Simulation summary

- reaction Zn(C2H5)* + H* → Zn* + C2H6* on Ru(0001) precovered with 11.8 O per nm², 1.02 nm² cell: rev-vdW-DF2 (remark: this method puts whole depositions too far uphill) ΔE_r (each adsorbed species calculated separately) 0.17 eV
- the reaction Mo(CO)2* → Mo(CO)* + CO* on Mo(111): optB88-vdW//rev-vdW-DF2 (remark: this method puts whole depositions too far uphill) ΔE_r (each adsorbed species calculated separately) 0.12 eV